- Ge4RuP4 (space group P1): PBEsol enthalpy of formation -0.26 eV atom⁻¹
- Cd<sub>3</sub>ZnSTe<sub>3</sub> (space group No. 160), (11-20)-plane biaxial strain: -3%: PET-OMat-S+D3(BJ) (machine-learned potential) strain energy 12.37 meV atom⁻¹, average in-plane stress (tensile positive) -2.166 GPa
- ZnTaN2 (space group P4/mmm): r2SCAN enthalpy of formation -0.61 eV atom⁻¹
- MoAl (space group No. 63): LDA density of states within about 0.2 eV of the Fermi energy 0.730 states/eV per atom, average Fermi velocity 3.573 10⁵ m/s
- LaWN2 (space group P4/mmm): TM density of states within about 0.2 eV of the Fermi energy 0.345 states/eV per atom, average Fermi velocity 6.541 10⁵ m/s
- Cd<sub>3</sub>In<sub>2</sub>GaP<sub>3</sub>Se<sub>3</sub> (space group No. 8), (010)-plane biaxial strain: -0.8%: PBEsol (remark: without LO-TO splitting) maximum zone-center phonon frequency (no LO-TO splitting) 347 cm⁻¹
- NbMo<sub>3</sub> (space group No. 225): r2SCAN cell volume per atom 16.1 Å³/atom
- MgAg<sub>2</sub>SiSe<sub>4</sub> (space group No. 121): PBEsol cell volume per atom 24.6 Å³/atom